DFT results

r2SCAN predicts that Hf4SnC2Se (P-6m2, #187) has a density of states within about 0.4 eV of the Fermi energy of 0.280 states/eV per atom.

rev-vdW-DF2 gives neutral tungsten on the silicon site (site 4 of 5) in ordered W0.8Mo0.2GeSi (Cm, #8) (30-atom supercell) a density of states within about 0.4 eV of the Fermi energy of 0.295 states/eV per atom.

HSE06 predicts that a chlorine-for-sulfur substitution (site 2 of 3) in Mo3VS6Se2 (P-6m2, #187) (on 1 of 18 sublattice sites) has a density of states within about 0.4 eV of the Fermi energy of 0.164 states/eV per atom, a spin polarisation in the vicinity of the Fermi level of -33.86 %, a M_tot per cell of 2.01 μ_B and a maximum local spin moment of 1.251 μ_B.

HSE06 gives a copper-for-silver substitution in Mg3Ag2Ga9 (C2/m, #12) (on 1 of 4 sublattice sites) a density of states within about 0.4 eV of the Fermi energy of 0.245 states/eV per atom.

HSE12s predicts that Nb has a density of states within about 0.4 eV of the Fermi energy of 1.242 states/eV per atom.

LDA predicts that a neutral Pt vacancy in TiWCoPt (Pmmm) (32-atom cell) has a density of states within about 0.4 eV of the Fermi energy of 0.995 states/eV per atom.

OFR2 gives Hf3Ta2S5Se5 (P3m1, #156) a density of states within about 0.4 eV of the Fermi energy of 0.325 states/eV per atom.

PBEsol predicts that ordered Cs2La2Bi2Se0.5S0.5 (Cmmm, #65) (remark: doubtful: it relaxed to a cell whose proportions differ from the given one's by over 8%) has a density of states within about 0.4 eV of the Fermi energy of 0.433 states/eV per atom and an excess enthalpy over a mechanical mixture of I4/mmm Cs2La2Bi2S and I4/mmm Cs2La2Bi2Se of -0.511 meV/atom.